First-principles data

Formula  Symmetry  System  Functional  Remark  Result
ordered Hg<sub>0.25</sub>Cd<sub>0.75</sub>S<sub>0.5</sub>Se<sub>0.5</sub>  P3m1, trigonal  -  PBEsol  without LO-TO splitting  ω<sub>max</sub>(Γ) 284 cm^-1
AuPd<sub>3</sub>Sn<sub>4</sub>  C2/m, monoclinic  -  PBEsol  -  N(E) within ~0.2 eV of E<sub>F</sub> 0.453 states/eV per atom
MnFeBr<sub>4</sub>  -  2D sheet  PBE  -  electronic DOS g(E<sub>F</sub>) 0.769 states/eV per atom; spin polarization near the Fermi level -100 %; maximum local spin moment 4.422 Bohr magnetons
Sc<sub>2</sub>Ge<sub>2</sub>S<sub>5</sub>  P-3m1, trigonal  -  r2SCAN  -  conduction-band effective mass 0.43 m0
CaCo<sub>2</sub>As<sub>2</sub>  I4/mmm, tetragonal  -  PBEsol  -  cell volume per atom 15.8 A^3/atom
TaCo2Sn  Fm-3m  -  r2SCAN  -  N(E) within ~0.2 eV of E<sub>F</sub> 0.392 states/eV per atom; mean magnitude of the group velocity on the Fermi surface 3.104 10⁵ m/s; spin polarization near the Fermi level 32.98 %; maximum local spin moment 1.458 Bohr magnetons
zinc-blende niobium mononitride  -  -  PBEsol  -  N(E) within ~0.2 eV of E<sub>F</sub> 0.642 states/eV per atom; mean magnitude of the group velocity on the Fermi surface 3.934 10⁵ m/s
ordered Sn<sub>0.875</sub>Si<sub>0.125</sub>  Cm, monoclinic  -  r2SCAN  -  cell volume per atom 33.1 A^3/atom
Sr<sub>2</sub>ZrPbO<sub>6</sub>  Fm-3m, cubic  -  r2SCAN  -  enthalpy of formation -2.69 eV per atom
ordered W<sub>0.5</sub>Mo<sub>0.5</sub>S<sub>2</sub>  P-6m2, hexagonal  +1% biaxial strain in the (0001) plane  LDA  -  strain energy per atom 3.311 meV/atom; mean in-plane stress σ<sub>∥</sub> (positive = tensile) 3.047 GPa
Pd2IrNiGe2  P-6m2  -  PET-OMat-S (machine-learned potential)  -  B<sub>0</sub> 174 GPa
InBO3  Pmmn  -  PBE  without LO-TO splitting  ω<sub>max</sub>(Γ) 1499 cm^-1